First-principles data

## monoclinic zirconia in P2_1/c, Ge-Ge pair (Ge_Zr–Ge_Zr), charge -2, atom: Ge with 6 O at 1.86 to 2.25 Å, part of the defect
r2SCAN results
Bader charge of Ge (ground state): 2.48 e

## TiBr4 + CH3C(O)OH → Ti(CH3C(O)O)Br3 + HBr (protonolysis, gas phase)
transition-state theory with Eckart tunneling on ωB97M-V//ωB97X-D3(BJ) results
remark: this method missed its lab check on rates
log10 of the rate constant in cm³ molecule⁻¹ s⁻¹ (100 °C, high-pressure limit): -15.4
log10 of the rate constant in cm³ molecule⁻¹ s⁻¹ (200 °C, high-pressure limit): -15.1
log10 of the rate constant in cm³ molecule⁻¹ s⁻¹ (300 °C, high-pressure limit): -14.9
log10 of the rate constant in cm³ molecule⁻¹ s⁻¹ (400 °C, high-pressure limit): -14.7

## Al7BN8 in Cm, substitutional C impurity at the Al site, an ordered alloy, on the 4b site with 4 N neighbours at a mean 1.90 Å
DD-RSH-CAM results
remark: this method missed its lab check
transition level above valence band (-1/-3): 4.81 eV
transition level below conduction band (-1/-3): 1.09 eV

## substitutional W on the Hf site near the interface of amorphous HfO2 on monolayer WSe2, 5.9 Å into the amorphous HfO2 from interface 1, at a site bonded to 7 O
HISS results
remark: one site in one model; the same calculation in HSE06 missed its lab check
effective correlation energy U (charge +1): 0.41 eV